First-principles data

compound, space group, system, functional, result
K2TaSbO6, No. 225, -, "G0W0 from r2SCAN, with spin-orbit coupling where it matters, at 300 K", density-of-states mass of the electrons by G0W0 0.77 mₑ
tetragonal ZrOS, P4/nmm, -, Boltzmann equation in r2SCAN, "share of the lattice thermal conductivity that is tunnelling between modes at 300 K by the Boltzmann equation in r2SCAN 1.38 %; ratio of the best direction's lattice thermal conductivity to the worst's at 300 K by the Boltzmann equation in r2SCAN 1.82; lattice thermal conductivity in its worst direction at 300 K by the Boltzmann equation in r2SCAN 10.46 W/(m K); mean width of the phonons, as a share of their frequency, in r2SCAN at 300 K 0.9 %; mean lattice thermal conductivity in r2SCAN at 300 K 16.17 W/(m K)"
Hf3Cu4Si2, No. 189, -, r2SCAN, volume 14.9 Å³/atom
AcMoO3, No. 62, -, r2SCAN+U, density 8.75 g/cm³; energy above competing phases -105 meV/atom
Ti3Sb(221), No. 223, -, r2SCAN, surface energy 1.64 J/m2
KNbS2, No. 160, -, DD-r2SCANH with spin-orbit coupling, excess of the least direct gap over the band gap by DD-r2SCANH 0.34 eV
Rb4FeCrO8, No. 31, -, r2SCAN+U, formation energy -1.74 eV/atom
CsCu3O2, No. 164, "temperature: 900, bands: hse06, carriers: electrons, doping: 19", "AMSET without the carriers' screening of phonons (r2SCAN's bands fitted to HSE06's, with spin-orbit coupling)", mobility of electrons at 900 K by AMSET 3 cm²/(V s); mobility of electrons at 900 K by AMSET along the second-best axis 3 cm²/(V s); share of polar phonons in the pure crystal's scattering of electrons at 900 K 99 %; rate at which polar phonons scatter electrons in the pure crystal at 900 K 851.2 per ps; mobility with 10¹⁹ electrons per cm³ at 900 K by AMSET 3 cm²/(V s); conductivity with 10¹⁹ electrons per cm³ at 900 K by AMSET 4 S/cm